ZnGaAlO4 (zinc gallium aluminum oxide) in Imma, magnesium dopant on a gallium site / r2SCAN, against HSE06's band edges / acceptor charge transition level referenced to the VBM 1.11 eV / distance of the deepest charge transition level from the closer band edge 1.11 eV
Ti2GeN in P63/mmc, neutral Ge vacancy / r2SCAN meta-GGA / total magnetic moment change ΔM upon vacancy formation 0.00 μ_B
La2MgNi9 intermetallic in R3m / r2SCAN meta-GGA / mass density 8.04 g cm⁻³ / E_compound − E_competing phases 4 meV atom⁻¹ / atomization energy per atom 4.52 eV per atom / DOS at E_F 0.72 per eV per atom
Au2TlSb2 (gold thallium antimonide) in C2/m, (100) slab / r2SCAN+rVV10 / surface energy per unit area 0.66 J m⁻²
Zn2Ni(BC4N4)3(CN)4 in P3m1 / r2SCAN+rVV10 / bulk modulus 17 GPa
LaGeS3 in P2_1/c / a search for surface states (r2SCAN+rVV10) (remark: may differ on a face or cut of like energy) / computed extent of unoccupied surface states into the band gap 0.00 eV / computed in-gap extent of occupied surface states above the bulk VBM 0.00 eV / computed energy range of the band gap covered by surface states 0.00 eV
Gd3Bi2O8 in Cm / r2SCAN+rVV10 (remark: the magnetic order is undecided) / maximum on-site magnetic moment 6.87 μ_B / volume magnetization μ_0M 0.00 T / energy of the lowest non-ferromagnetic order relative to the ferromagnetic state -4 meV per magnetic atom
HfTiCN in R3m, (10-14) slab / RPA, on RPBE's structures / CO adsorption energy (RPA) -0.47 eV
MgRhSn4 intermetallic in I4/mcm / r2SCAN+rVV10 / G-modulus 26 GPa / Young's modulus 69 GPa
Ca2MgZn in Cmcm / r2SCAN meta-GGA / cell volume per atom 27.8 A^3/atom
Y3CuGe3 (yttrium copper germanide) in Imm2 / r2SCAN meta-GGA / formation enthalpy -0.82 eV per atom
CsCl-type FeCo, (110) slab / r2SCAN meta-GGA / work function 4.92 eV